## SiO$_{2}$(101) (α-cristobalite, 4.9 single silanols/nm²), reaction O-SiH2(NEt2)* + H2O → O-SiH(NEt2)(OH)* + H2 (co-reactant's ligand exchange; following O-H* + SiH2(NEt2)2 → O-SiH2(NEt2)* + HNEt2; the grafted Si is bonded to one O of the surface), simulation cell of area 1.63 nm²
r2SCAN+rVV10 results
equilibrium length of the product's newly created Si-O bond: 1.64 Å
equilibrium length of the product's newly created H-O bond: 0.98 Å